Computed values

Task: estimate the optB86b-vdW result for a parallel MoS2 bilayer at 50% of the in-plane displacement from AbA BcB to AbA CaC (under a vertical pressure of 4 GPa, sites lettered from the bottom, anions in capitals) (remark: not checked against measurements; sensitive to the choice of valence shells).
Answer: stacking energy (enthalpy) relative to AbA BcB 38.54 meV per unit cell and perpendicular distance between facing atomic planes of neighbouring layers 2.810 Å

Q: What does r2SCAN+rVV10 on rev-vdW-DF2 geometries give for an ordered monolayer of the amine C12H27N (R-NH2 → RNH2*, R = dodecyl) on bare monoclinic WO3(001) (remark: not checked against measurements; a small difference, which magnifies errors)?
A: The reaction energy per additional molecule as coverage goes from 1.84 to 3.69 nm⁻² (negative if favourable) is -2.6 eV.